{"formula": "B2 AuLu", "case": "Zr_Lu center, x_Zr = 6.25%", "xc": "DFT (PBE)", "mean density of states in a window of roughly ±0.4 eV centred on E_F [states/eV per atom]": 0.584}
{"formula": "A15 Nb3Ga", "sg": "Pm-3n", "case": "Cd substituting for Ga, 25% Cd", "xc": "DFT (r2SCAN)", "mean density of states in a window of roughly ±0.4 eV centred on E_F [states/eV per atom]": 1.158}